{"compound": "Zr4C3As (10-12)", "space_group": "No. 194", "method": "DFT (r2SCAN)", "vacuum work function [eV]": 3.44}
{"compound": "HfCo3B2 (30-31)", "space_group": "No. 191", "system": "NM calculation", "method": "DFT (r2SCAN)", "vacuum work function [eV]": 4.42}
{"compound": "Ti5Si4 (201)", "space_group": "No. 92", "method": "DFT (r2SCAN)", "vacuum work function [eV]": 4.18}
{"compound": "body-centered cubic Ba (310)", "method": "DFT (r2SCAN)", "vacuum work function [eV]": 2.28, "experimental value": "Ba (Im-3m): work function = 2.48 eV (polycrystal, photoelectric)"}
{"compound": "Pt2AuAl (201)", "space_group": "No. 127", "method": "DFT (r2SCAN)", "vacuum work function [eV]": 5.26}
{"compound": "Y5Ge3 (10-11)", "space_group": "No. 193", "method": "r2SCAN+rVV10", "vacuum work function [eV]": 3.15}
{"compound": "Pd2Cu (01-11)", "space_group": "No. 164", "method": "DFT (r2SCAN)", "vacuum work function [eV]": 5.11}
{"compound": "ScPt2In2 (101)", "space_group": "No. 59", "method": "DFT (r2SCAN)", "vacuum work function [eV]": 4.20}
{"compound": "MgHf3N4 (0001)", "space_group": "No. 194", "method": "DFT (r2SCAN)", "vacuum work function [eV]": 3.69}
{"compound": "Zr19C16As4 (0001)", "space_group": "No. 166", "method": "DFT (r2SCAN)", "vacuum work function [eV]": 5.41}
{"compound": "Ga4Ti7O16", "space_group": "R-3m", "system": "(01-15) surface", "method": "DFT (r2SCAN)", "vacuum work function [eV]": 4.37}
{"compound": "Y4Hf6Ga2N5 (203)", "space_group": "No. 12", "method": "DFT (PBEsol)", "vacuum work function [eV]": 3.23}
{"compound": "Ba2Pd3Ag14 (01-12)", "space_group": "No. 166", "method": "DFT (r2SCAN)", "vacuum work function [eV]": 3.83}
{"compound": "tetragonal Mo2B (001)", "space_group": "No. 140", "method": "DFT (r2SCAN)", "vacuum work function [eV]": 4.97}
{"compound": "TiNiZn2", "space_group": "Fm-3m", "system": "(211) surface, no spin", "method": "DFT (r2SCAN)", "vacuum work function [eV]": 4.28}
{"compound": "Pd5Au4Sn (010)", "space_group": "No. 65", "method": "DFT (PBEsol)", "vacuum work function [eV]": 5.37}